ωB97M-V//ωB97X-D3(BJ) run on reactant complex of the gas-phase abstraction Mo((CH3)3CN)2(N(CH3)2)2 + CH3 → Mo(CH3C(CH2)(CH3)N)((CH3)3CN)(N(CH3)2)2 + CH4, in the doublet electronic state (remark: not checked against measurements) finished: enthalpy at 298 K relative to the separated reactants = -9.3 kJ/mol
ωB97M-V//ωB97X-D3(BJ) run on intermediate minimum on the potential energy surface for the gas-phase ligand exchange TiHCl3 + BH3 → TiH2Cl2 + BH2Cl, total spin 0, having both the existing and the new bonds (remark: not checked against measurements) finished: enthalpy at 298 K relative to the separated reactants = -84.0 kJ/mol